First-principles data

Formula & Space group & Functional & Result \\
\hline
CuTlAsCl6 & C2 & r²SCAN+rVV10 & nearest neighbours (Cu–Cl) 2.23 Å; nearest neighbours (As–Cl) 2.26 Å; nearest neighbours (Tl–Cl) 3.09 Å \\
NiCl6F2 & C2/m & r²SCAN+U+rVV10 & nearest neighbours (Ni–F) 1.94 Å; nearest neighbours (Cl–Cl) 2.00 Å; nearest neighbours (Ni–Cl) 2.45 Å \\
TaTl6Cl12 & R-3 & r²SCAN+rVV10 & nearest neighbours (Ta–Cl) 2.36 Å; nearest neighbours (Tl–Cl) 2.90 Å \\
U3PdNa4N8 & C2/m & r2SCAN & nearest neighbours (U–N) 2.09 Å; nearest neighbours (Pd–N) 2.18 Å; nearest neighbours (Na–N) 2.37 Å \\
Sc3NiAl2C & Fd-3m & r2SCAN & nearest neighbours (Sc–C) 2.31 Å; nearest neighbours (Ni–Al) 2.58 Å \\
Au2Pd6BP & R-3 & r2SCAN & nearest neighbours (Pd–B) 2.08 Å; nearest neighbours (Pd–P) 2.42 Å; nearest neighbours (Au–P) 2.55 Å \\
CoMn5LiP4 & Amm2 & r2SCAN & nearest neighbours (Co–P) 2.20 Å; nearest neighbours (Mn–P) 2.27 Å; nearest neighbours (Li–P) 2.65 Å \\
IrCrHf2 & Fm-3m & r2SCAN & nearest neighbours (Hf–Cr) 2.80 Å; nearest neighbours (Hf–Ir) 2.80 Å \\
TbRuGe & Pnma & r2SCAN & nearest neighbours (Ru–Ge) 2.51 Å; nearest neighbours (Tb–Ru) 2.93 Å \\
Ti4Ni3Pd2 & C2/m & r2SCAN & nearest neighbours (Ni–Ni) 2.52 Å; nearest neighbours (Ti–Ni) 2.52 Å; nearest neighbours (Ti–Pd) 2.62 Å \\
ScMnAc2S6 & P2_1/c & r2SCAN & nearest neighbours (Mn–S) 2.36 Å; nearest neighbours (Sc–S) 2.51 Å; nearest neighbours (Ac–S) 3.01 Å \\
Mg2Pd2Zn3 & C2/m & r2SCAN & nearest neighbours (Zn–Zn) 2.59 Å; nearest neighbours (Pd–Zn) 2.62 Å; nearest neighbours (Mg–Mg) 2.75 Å \\
CuNiY2C & P4/mmm & r2SCAN & nearest neighbours (Ni–C) 1.81 Å; nearest neighbours (Y–C) 2.47 Å; nearest neighbours (Y–Cu) 3.06 Å \\
AgNb5 & Cmmm & r2SCAN & nearest neighbours (Nb–Nb) 2.78 Å; nearest neighbours (Nb–Ag) 2.89 Å \\
C13H16N4PtS4 & P-1 & r²SCAN+rVV10 & nearest neighbours (H–C) 1.09 Å; nearest neighbours (N–C) 1.16 Å; nearest neighbours (C–C) 1.38 Å; nearest neighbours (C–S) 1.69 Å; nearest neighbours (Pt–S) 2.28 Å \\
Ti2Ni2Al & P42/mnm & r2SCAN & nearest neighbours (Ti–Ni) 2.44 Å; nearest neighbours (Ni–Al) 2.64 Å \\
Ni9Hf2Y & R-3m & r2SCAN & nearest neighbours (Ni–Ni) 2.38 Å; nearest neighbours (Hf–Ni) 2.74 Å; nearest neighbours (Y–Ni) 2.79 Å \\
In4CaSe7 & Pmn2_1 & r²SCAN+rVV10 & nearest neighbours (In–Se) 2.56 Å; nearest neighbours (Ca–Se) 2.88 Å \\
Ir2MnHf3 & P4/mmm & r2SCAN & nearest neighbours (Hf–Mn) 2.75 Å; nearest neighbours (Hf–Ir) 2.79 Å \\
hexagonal WSi2 & P6222 & r2SCAN & nearest neighbours (Si–Si) 2.56 Å; nearest neighbours (W–Si) 2.58 Å \\
Cd4KSbP2 & R-3m & r²SCAN+rVV10 & nearest neighbours (Cd–P) 2.57 Å; nearest neighbours (Cd–Sb) 2.90 Å; nearest neighbours (K–P) 3.36 Å \\
YHf2NiCu2Al3 & Amm2 & r2SCAN & nearest neighbours (Cu–Al) 2.46 Å; nearest neighbours (Ni–Al) 2.48 Å; nearest neighbours (Hf–Ni) 2.64 Å; nearest neighbours (Y–Ni) 2.81 Å \\
AgRb2SbCl6 & P2_1/c & r²SCAN+rVV10 & nearest neighbours (Sb–Cl) 2.65 Å; nearest neighbours (Ag–Cl) 2.69 Å; nearest neighbours (Rb–Cl) 3.29 Å \\
Ga5Ag2Mg5 & C2/m & r2SCAN & nearest neighbours (Ga–Ga) 2.56 Å; nearest neighbours (Ag–Ga) 2.59 Å; nearest neighbours (Mg–Ga) 2.82 Å; nearest neighbours (Mg–Ag) 2.89 Å \\
Ga12FeMn & Pm & r2SCAN & nearest neighbours (Fe–Ga) 2.43 Å; nearest neighbours (Mn–Ga) 2.45 Å \\
Al2Rh4NiMg & P4/mmm & r2SCAN & nearest neighbours (Ni–Rh) 2.56 Å; nearest neighbours (Rh–Al) 2.56 Å; nearest neighbours (Mg–Rh) 2.62 Å \\
FrH3Se2O6 & P1 & r2SCAN & nearest neighbours (H–O) 1.01 Å; nearest neighbours (Se–O) 1.65 Å; nearest neighbours (Fr–O) 3.14 Å \\
CuLaBaO4 & I4mm & r2SCAN & nearest neighbours (Cu–O) 1.96 Å; nearest neighbours (La–O) 2.40 Å; nearest neighbours (Ba–O) 2.57 Å \\
Sr2Cu2ZnAl & Ibam & r2SCAN & nearest neighbours (Cu–Al) 2.50 Å; nearest neighbours (Cu–Zn) 2.54 Å; nearest neighbours (Sr–Cu) 3.24 Å \\
UHSBr & R3m & r²SCAN+rVV10 & nearest neighbours (U–H) 2.21 Å; nearest neighbours (U–S) 2.71 Å; nearest neighbours (H–Br) 2.88 Å \\
KSbSe2 & P-1 & r²SCAN+rVV10 & nearest neighbours (Sb–Se) 2.56 Å; nearest neighbours (K–Se) 3.22 Å \\
Pd5Mg2Si3 & Cmc2_1 & r2SCAN & nearest neighbours (Pd–Si) 2.37 Å; nearest neighbours (Mg–Si) 2.67 Å; nearest neighbours (Mg–Pd) 2.76 Å \\